First-principles data

Calculations on trigonal elemental selenium in No. 154 (-2% uniaxial strain parallel to [0001]) with PBEsol+D3(BJ) yield a conduction-band effective mass of 0.11 mₑ.
With TPSS, we obtain for LaSnAlTiO6 in No. 216 a conduction-band effective mass of 1.42 mₑ.
With DFT (r2SCAN), we obtain for a 2D slab of In6Se5S a conduction-band effective mass of 0.21 mₑ.
Calculations on SrPbZrTiO6 in No. 216 with DFT-PBE (remark: doubtful) yield a conduction-band effective mass of 0.69 mₑ.
Calculations on WMoS2Se2 in No. 156 (at 2 GPa) with PBE+D3(BJ) yield a conduction-band effective mass of 0.51 mₑ.
With DFT (r2SCAN), we obtain for PbSi4C5 in No. 119 a conduction-band effective mass of 0.32 mₑ.
Experiment gives BaSnO3 (Pm-3m) an electron mass of 0.35 m_e (film, 9e+19 carriers per cm³, La-doped, heteroepitaxial on SrTiO3, IR spectroscopy). With DFT (r2SCAN), we obtain for perovskite barium metastannate (-0.5% uniaxial strain parallel to [001]) a conduction-band effective mass of 0.19 mₑ.
With DFT-PBE, we obtain for cesium zinc tin selenide (Cs6ZnSnSe6) in No. 8 a conduction-band effective mass of 0.42 mₑ.
Calculations on CaFCl in No. 194 (ε = +1.5% along [1-100], all other strain components zero) with DFT-PBE yield a conduction-band effective mass of 0.55 mₑ.
With DFT (r2SCAN), we obtain for CsBMo2O8 in No. 164 (remark: doubtful) a conduction-band effective mass of 3.20 mₑ.
Measurements on unstrained TiO2 (anatase, I41/amd) find an electron mass of 1 m_e (smallest effective mass, slightly oxygen-deficient). With mBJ, we obtain for anatase TiO2 in I41/amd (+1.5% biaxial strain in the (100) plane) a conduction-band effective mass of 0.88 mₑ.
With rVV10, we obtain for tungsten molybdenum oxide (WMoO6) in No. 11 ((001)-plane biaxial strain: -2%) a conduction-band effective mass of 0.44 mₑ.